{"formula": "NiCoZrHf", "sg": "Amm2, no. 38", "case": "biaxially strained by -1% in the (001) plane", "xc": "HSE06", "density of states N(E) averaged over approximately EF ± 0.2 eV [states/eV per atom]": 0.598, "Fermi velocity averaged over the Fermi surface [10⁵ m/s]": 3.592, "energy relative to the unstrained structure [meV per atom]": 2.411, "average of the two in-plane principal stresses (tension taken as positive) [GPa]": -2.368}
{"formula": "Rh2CdMgN2", "sg": "P4/mmm, no. 123", "xc": "WC", "density of states N(E) averaged over approximately EF ± 0.2 eV [states/eV per atom]": 0.517}
{"formula": "Hf2S", "sg": "P6_3/mmc, no. 194", "case": "biaxially strained by -1.2% in the (10-10) plane", "xc": "rSCAN", "remark": "doubtful", "density of states N(E) averaged over approximately EF ± 0.2 eV [states/eV per atom]": 0.387}
{"formula": "Y2GaGe", "sg": "Amm2", "xc": "r2SCAN", "density of states N(E) averaged over approximately EF ± 0.2 eV [states/eV per atom]": 0.606, "Fermi velocity averaged over the Fermi surface [10⁵ m/s]": 3.670, "direction-averaged Drude plasma frequency [eV]": 3.388, "⟨ρλ⟩ (orientational average) [10⁻¹⁶ Ω m²]": 18.26}
{"formula": "In2Rh4NbTa3", "sg": "Amm2, no. 38", "case": "biaxially strained by +1.6% in the (010) plane", "xc": "r2SCAN+rVV10", "density of states N(E) averaged over approximately EF ± 0.2 eV [states/eV per atom]": 0.684}
{"formula": "Sn4PtPd3", "sg": "Pm, no. 6", "xc": "PBEsol", "density of states N(E) averaged over approximately EF ± 0.2 eV [states/eV per atom]": 0.245}
{"formula": "ZnLiZrHf", "sg": "P4mm, no. 99", "xc": "LDA", "density of states N(E) averaged over approximately EF ± 0.2 eV [states/eV per atom]": 0.966, "Fermi velocity averaged over the Fermi surface [10⁵ m/s]": 2.409}
{"formula": "TaNbCo3Cu", "sg": "R3m", "xc": "PBEsol", "density of states N(E) averaged over approximately EF ± 0.2 eV [states/eV per atom]": 1.193}